We ran WC on hcp Co in P63/mmc (+1.6% biaxial strain in the (0001) plane, other dimensions held) (remark: doubtful) and found that its mean Fermi velocity is 3.472 10⁵ m/s.